DFT results

Compound  Symmetry  System  Theory  Result
LaRhGa6  P4/mmm, #123  -  DFT-r2SCAN  bulk resistivity at room temperature 22 micro-ohm cm
SnPb3SeTe3  R3m  -  SevenNet-l3i5 (machine-learned potential)  formation energy per atom -0.4 eV atom⁻¹
CdZn2In2O6  R3m, #160  (11-20) plane strained biaxially by +1.5%  r2SCAN+D3(BJ)-ATM  cell volume per atom 14 Å³/atom
15R-SiC  -  +1.6% [11-20] uniaxial strain, lateral dimensions fixed  non-SCC DFTB (tight binding)  lowest optical phonon frequency at Γ (imaginary shown as negative) 167.8 cm⁻¹